First-principles data

Crystal, Symmetry, Functional, Result
VRhPt, "Cmcm, no. 63", DFT-r2SCAN, resistivity times mean free path along worst axis 23.6 ×10⁻¹⁶ Ω m²
La5Ga3, "P4/ncc, no. 130", DFT-r2SCAN, resistivity times mean free path along worst axis 48.4 ×10⁻¹⁶ Ω m²; spin polarisation of current 5 %
Pt12Zn3Ga, "P4/mmm, no. 123", DFT-r2SCAN, resistivity times mean free path along worst axis 11.6 ×10⁻¹⁶ Ω m²
HfNiPt, P4/nmm, DFT-r2SCAN, resistivity times mean free path along worst axis 30.0 ×10⁻¹⁶ Ω m²